Computed values

formula & space group & theory & volume [Å³/atom] \\
\hline
cubic TiFe₂Al & Fm3̄m & PBEsol & 11.9 \\